Calculations on the surface reaction NH3* + I* ⟶ NH2* + HI* on the Al/Sc-terminated Al3Sc(111) slab with rev-vdW-DF2 yield a d(N–H) at the transition state for the bond being cleaved of 1.76 Å, a dTS(H-I), forming bond of 1.74 Å, a modulus of the imaginary harmonic frequency of the transition structure on a rigid slab of 257 cm⁻¹, a net adsorbate charge at the transition state from Bader analysis of -0.84 e and a ΔZPE‡ (forward) of -0.18 eV.

With rev-vdW-DF2, we obtain for the reaction Mo(NH)F5* → MoNF5* + H* on Mo/N-terminated β-Mo2N(001) a d(N–H) at the transition state for the bond being cleaved of 1.36 Å, a modulus of the imaginary harmonic frequency of the transition structure on a rigid slab of 1109 cm⁻¹, a net adsorbate charge at the transition state from Bader analysis of -1.60 e and a ΔZPE‡ (forward) of -0.14 eV.

Calculations on the reaction Ti(N(CH3)2)2(NH3)* → Ti(HN(CH3)2)(N(CH3)2)(NH2)* on N/Ti-terminated TiN(100) with rev-vdW-DF2 yield a d(N–H) at the transition state for the bond being cleaved of 1.23 Å, a dTS(N-H), forming bond of 1.42 Å, a modulus of the imaginary harmonic frequency of the transition structure on a rigid slab of 1014 cm⁻¹, a net adsorbate charge at the transition state from Bader analysis of 0.05 e and a ΔZPE‡ (forward) of -0.14 eV.

With rev-vdW-DF2, we obtain for the NH(a) → H(a) + N(a) dissociation step on the Si-terminated TaSi2(10-12) facet a d(N–H) at the transition state for the bond being cleaved of 1.50 Å, a modulus of the imaginary harmonic frequency of the transition structure on a rigid slab of 1436 cm⁻¹, a net adsorbate charge at the transition state from Bader analysis of -1.61 e and a ΔZPE‡ (forward) of -0.18 eV.

With rev-vdW-DF2, we obtain for the elementary step NH* → H* + N* on NH/Ru(0001) (5.9 NH nm⁻² preadsorbed) (slab area 1.02 × 10⁻¹⁴ cm² per cell) a d(N–H) at the transition state for the bond being cleaved of 1.50 Å, a modulus of the imaginary harmonic frequency of the transition structure on a rigid slab of 1103 cm⁻¹, a net adsorbate charge at the transition state from Bader analysis of -0.75 e and a ΔZPE‡ (forward) of -0.16 eV.

With rev-vdW-DF2, we obtain for the reaction NH* + O* → OH* + N* on Si-terminated NbSi2(10-12) a d(N–H) at the transition state for the bond being cleaved of 1.34 Å, a dTS(H-O), forming bond of 1.27 Å, a modulus of the imaginary harmonic frequency of the transition structure on a rigid slab of 1433 cm⁻¹, a net adsorbate charge at the transition state from Bader analysis of -2.80 e and a ΔZPE‡ (forward) of -0.13 eV.

With rev-vdW-DF2, we obtain for NH2NH* → NHNH* + H* on Rh(211) a d(N–H) at the transition state for the bond being cleaved of 1.51 Å, a modulus of the imaginary harmonic frequency of the transition structure on a rigid slab of 1212 cm⁻¹, a net adsorbate charge at the transition state from Bader analysis of -0.33 e and a ΔZPE‡ (forward) of -0.24 eV.

With rev-vdW-DF2, we obtain for the reaction Ta(N(CH3)2)3(NH3)* → Ta(N(CH3)2)3(NH2)* + H* on N-terminated ε-TaN(10-11) a d(N–H) at the transition state for the bond being cleaved of 1.36 Å, a modulus of the imaginary harmonic frequency of the transition structure on a rigid slab of 1049 cm⁻¹, a net adsorbate charge at the transition state from Bader analysis of -0.09 e and a ΔZPE‡ (forward) of -0.19 eV.